First-principles data

We ran RPBE on the (410) surface of ScRh4Si2 in Pnma and found that its E_ads(N) from RPBE is -0.14 eV.

When the (001) face of Y2Ni2Ga in Immm is calculated with RPBE, the E_ads(N) from RPBE is -1.13 eV.

When the (100) face of CaCo2Ga3 in Cmcm is calculated with RPBE (remark: relaxed again to a c axis 8% longer than its try's), the E_ads(N) from RPBE is -0.55 eV.

We ran RPBE on the (001) face of YCoAsO in P4/nmm (slab: large) and found that its E_ads(N) from RPBE is 0.18 eV, its E_ads(O) from RPBE is -2.05 eV and its RPBE adsorption energy difference E_ads(N) − E_ads(O) is 2.226 eV.

We ran RPBE on ZnInGeAs3 in Cm (remark: +1.42 eV on another face) and found that its E_ads(N) from RPBE is 1.70 eV.

We ran RPBE on the (111) face of CaF2-type cobalt disilicide and found that its E_ads(N) from RPBE is 0.75 eV.

We ran RPBE on the (001) face of LaMnAl11 in C2/m and found that its E_ads(N) from RPBE is -0.96 eV.

When the (110) face of FeCo2 in P4/mmm is calculated with RPBE, the E_ads(N) from RPBE is -0.35 eV.

When the (010) surface of Ti8CN3 in Cmmm is calculated with RPBE, the E_ads(N) from RPBE is -2.07 eV.

We ran RPBE on Hf3ZrO in Cm and found that its E_ads(N) from RPBE is -2.92 eV.

When the (100) surface of Ni3CuO in Pm-3m is calculated with RPBE, the E_ads(N) from RPBE is -0.17 eV.

We ran RPBE on the (001) face of Sc4AsSe4 in I4/m and found that its E_ads(N) from RPBE is 0.58 eV.

When the (10-14) face of La2PSe in R-3m is calculated with RPBE, the E_ads(N) from RPBE is 0.15 eV.

When the (001) face of WRh in Pmma is calculated with RPBE, the E_ads(N) from RPBE is -0.76 eV.

We ran RPBE on the (010) face of TiGaSi in Cmcm and found that its E_ads(N) from RPBE is -0.65 eV.

When the (11-20) face of Fe3Co2Al3 in R3m is calculated with RPBE, the E_ads(N) from RPBE is -0.74 eV.